Calculated properties

MS0 predicts that Ag1 Ba1 F6 Ni1 (C2) has a magnetic moment of 0.11 μB per atom.

r2SCAN+SOC gives an In-for-Mo substitution (In(Mo)) in C4 Mo1 Nb1 Si2 (P3m1) (1 in 4) a substitution energy of 0.56 eV.

r2SCAN+rVV10 predicts that the (001) surface of NaCrF6 (Fm-3m) (12.2 Å film) (remark: doubtful: the run may have ended in a false, metastable or unconverged electronic or spin state) has a calculated band gap of 0.00 eV.

DFT (r2SCAN) gives N1 Ti5 (C2/c) a volume of 15.0 Å³ per atom.

BLYP gives a neutral K vacancy (V(K)) (next to 4 F and 2 H) in F1 H2 K3 (I4/mmm) (30-atom cell) a net spin moment of the cell of 1 μB and a largest spin moment on one atom of 0.068 μB.

BEEF-vdW predicts that a 2D sheet of Ge3 Te4 (R-3m) (1 layer) (remark: doubtful) has a density of states within about 0.2 eV of the Fermi level of 0.685 states/eV per atom.

DFT-LDA predicts that a Sn-for-vanadium substitution (Sn(V)) in As1 N1 V2 (P63/mmc) (1 in 16) has a density of states within about 0.4 eV of the Fermi level of 0.795 states/eV per atom.

DFT (PBEsol) gives the C1 Hf2 N1 (110) surface (P4/nmm) (11.4 Å film) a surface energy of 1.82 J/m².